Simulation summary

r²SCAN predicts that TaTiN₂ (P6̄m2) (remark: doubtful: it includes the strain energy of another functional's geometry) has an energy per atom referenced to the Imm2-ordered phase with 62% unlike pairs of -43.53 meV per atom.